clean Si(001)-2×1, reaction SiH3Cl(g) → SiH2Cl* + H* (dissociative adsorption) at the two atoms of one dimer (bare Si and bare Si), 2.36 nm² cell by r2SCAN+rVV10 -> zero-point correction to E_a from the adsorbed state -0.02 eV, ZPE correction to the transition state energy, referenced to the separated reactants 0.01 eV, zero-point vibrational energy (ZPVE) correction to the adsorption energy of the reactant before it reacts 0.02 eV, ΔE_ZPE of the product state, referenced to the separated reactants 0.04 eV
Si0.5Ge0.5(100)-(2×1) with one F per dimer atom, etch step (*Si)2(*SiF)GeF → the surface without it + GeF2(g) (GeF2 leaving, with its neighbour's F), 1.22 nm² cell, Ge site starting with one 1.74 Å bond to F and 2.40, 2.41 and 2.46 Å bonds to Si by r2SCAN+rVV10 (remark: one random arrangement of the alloy; the saddle covers only part of the step) -> zero-point energy correction to the barrier height -0.05 eV
OH-terminated α-cristobalite SiO2(101), 4.9 single SiOH/nm², reaction O-H* + SiMe3(NMe2) + H2O → O-SiMe3* + HNMe2 + H2O (first ligand exchange), 1.63 nm² surface cell by r2SCAN+rVV10 -> zero-point correction to the activation barrier (from an intermediate) 0.05 eV, ZPE correction to the transition state energy, referenced to the separated reactants 0.17 eV, zero-point correction to the co-adsorption energy of both molecules before reaction 0.12 eV, zero-point energy correction to the reaction energy from the separated reactants to the separated products 0.05 eV
otherwise H-covered Ge(001) with a (2×1) reconstruction, reaction Si2H5* → SiH* + SiH4(g) (elimination from an adsorbed fragment; the group's SiH3 leaves with one of its own H atoms) at the two atoms of one dimer (Ge-Si2H5 and Ge-H), 2.56 nm² surface cell by r2SCAN+rVV10 -> ΔZPE‡ from the initial state of the path -0.05 eV, ΔZPE of reaction (to separated products) -0.07 eV